First-principles data

r²SCAN predicts that CrP (I41md) has a theoretical energy band gap of 0.00 eV.

r2SCAN+D3(BJ) gives α-CO (pressure: 0.5 GPa) a theoretical energy band gap of 6.26 eV.